Computed values

HSE06 predicts that Cl_Se (site 3 of 6) in Ge8SSe6Te (space group P1) (1 out of 12) has a calculated width of the largest electronic gap close to EF of 0.723 eV and a calculated energy gap between occupied and unoccupied states of 0.000 eV.
GGA-PBEsol gives the (001) surface of YInO3 (space group Pnma) (10.9 Å film) (remark: doubtful: the cell isn't fully relaxed) a γ_surf of 1.4 J/m2.
HSE06 predicts that intermetallic YbTl3 (111) (space group Pm-3m) (5.4 Å thick film) has a WF of 3.5 eV.
revPBE0 predicts that a vanadium dopant on a Cd site in rock-salt CdS (12.5% V-doped) (remark: doubtful) has a calculated width of the largest electronic gap close to EF of 1.621 eV. In experiments on undoped CdS (phase not stated), the band gap is 2.4 eV (bulk macrocrystals).
PET-OMat-S (machine-learned potential) predicts that intermetallic Sc3RhAu2 (space group P4/mmm) has an E_f of -0.9 eV atom⁻¹.
optPBE-vdW predicts that Cr_i^{0} in MnCr2GeSe6 (space group R3) (supercell of 30 atoms) has a density of electronic states g(E) within roughly 0.4 eV on either side of the Fermi level of 0.366 states/eV per atom, a degree of spin polarisation around EF of 45.70 %, a net magnetic moment of the simulation cell (spin only) of 32.49 μB and a maximum atom-resolved spin moment of 3.964 μB.
r²SCAN gives Hf_V^{0} in ordered Hf0.5Zr0.5V2 (space group F-43m) (supercell of 24 atoms) a density of electronic states g(E) within roughly 0.4 eV on either side of the Fermi level of 1.756 states/eV per atom.
r²SCAN gives intermetallic AuCu5 (100) (space group Cmmm) (9.2 Å thick film) (remark: doubtful: the k-mesh, or the interpolation on it, may be too coarse) a WF of 4.6 eV.
OFR2 gives Mo substituting for Mg in AlB2-type MgB2 (space group P6/mmm) (1 in 8) a density of electronic states g(E) within roughly 0.4 eV on either side of the Fermi level of 0.307 states/eV per atom.
MS-B86bl gives intermetallic Au4Sn2Bi3 (110) (space group C2/m) (7.9 Å thick film) a WF of 4.2 eV.
GGA-PBEsol gives the (11-20) surface of BaPdAs (space group P-6m2) (10.8 Å film) a density of electronic states g(E) within roughly 0.2 eV on either side of the Fermi level of 0.771 states/eV per atom.
OFR2 predicts that the (10-11) surface of Pt2Sn5 (space group R-3m) (11.7 Å film) (remark: doubtful: it includes the strain energy of another functional's geometry) has a γ_surf of 0.6 J/m2.
LDA+SOC gives CaF2-type UN2 a calculated minimum vertical band gap of 0.851 eV.
LDA predicts that Fe substituting for Mn in Mn2ZrCSi (space group Cmcm) (1 in 12) has a density of electronic states g(E) within roughly 0.4 eV on either side of the Fermi level of 0.688 states/eV per atom, a degree of spin polarisation around EF of -6.46 %, a net magnetic moment of the simulation cell (spin only) of 11.3 μB and a maximum atom-resolved spin moment of 1.239 μB.
vdW-DF-cx predicts that Sb substituting for Si in La2Cr2CSi2 (space group I4/mmm) (25% Sb) has a density of electronic states g(E) within roughly 0.4 eV on either side of the Fermi level of 0.955 states/eV per atom.
GGA-PBEsol gives intermetallic LiAgCu16 (space group C2/m) an E_f of 0.0 eV atom⁻¹.
HSE06 predicts that WMoCrC3 (space group P3m1) (remark: doubtful: it includes the strain energy of another functional's geometry) has an E_f of 0.1 eV atom⁻¹.
vdW-DF2 predicts that a (110)-oriented surface of tungsten titanium molybdenum carbide (WTi3Mo2C6) (space group C2/m) (8.6 Å thick film) (remark: doubtful: it includes the strain energy of another functional's geometry) has a γ_surf of 1.8 J/m2.
GGA-PBEsol gives a neutral Au vacancy (site 1 of 3) in Ba2Au4In3Sb (space group P-4m2) (30-atom cell) (remark: doubtful: it relaxed to a cell whose proportions differ from the given one's by over 8%) a density of electronic states g(E) within roughly 0.4 eV on either side of the Fermi level of 0.529 states/eV per atom.
r²SCAN+SOC gives titanium copper telluride (Ti6CuTe2) (space group P-62m) (remark: doubtful: it includes the strain energy of another functional's geometry) an E_f of -0.4 eV atom⁻¹.
WC gives a (010) film of MgTiAu4 (about 9 Å thick ({001} on the underlying tetragonal axes)) a WF of 4.7 eV.
r²SCAN+D3(BJ)-ATM+SOC predicts that Zr_Sb^{0} (5-fold site) in zirconium indium antimonide (ZrInSb2) (space group Amm2) (supercell of 24 atoms) has a density of electronic states g(E) within roughly 0.4 eV on either side of the Fermi level of 0.436 states/eV per atom.
HSE06 predicts that the (100) surface of Zr4Ag3 (space group I4/mmm) (6.7 Å film) (remark: doubtful: it includes the strain energy of another functional's geometry) has a γ_surf of 1.7 J/m2.
r²SCAN+D3(BJ) predicts that yttrium bismuth oxide (YBiO4) (space group P2/c) has a cell volume per atom of 13 Å³/atom.